Computed values

vdW-DF3-opt2 gives tetragonal ordered PtAl₀.₅Ga₀.₅ (P4/mmm) (remark: doubtful: the cell and its end members may not have kept one structure) a ΔH_mix relative to PtAl (Pm-3m) and PtGa (Pm-3m) of 16.46 meV/atom.